Calculated properties

We ran DFT (PBEsol) on Ru_W at the (103)[010] symmetric tilt grain boundary in C11b WSi2 (area per solute atom of 1.00 nm²) (remark: not checked against measurements) and found that its minimum segregation energy over all sites, relative to a substitutional site in bulk WSi2 (negative if bound) is -0.44 eV.